First-principles data

[r2SCAN] Zr2AgIn (I4/mmm), neutral In vacancy, 32-atom cell: average outward displacement of the defect's nearest neighbors = -0.019 Å, max. displacement of host atoms = 0.094 Å